With band alignment in G0W0 (on r2SCAN's bands), we obtain for the (130) surface of BiMg2O2(AsO4) in Cmcm (remark: about 0.6 eV less on a face of like energy) a G0W0 limiting barrier height from GaAs of 1.64 eV and a ΔEc relative to GaAs (G0W0, most stable surface) of 1.64 eV.